Calculated properties

[HSE06] K4RaH6 (Cmcm): calculated band gap E_g = 3.82 eV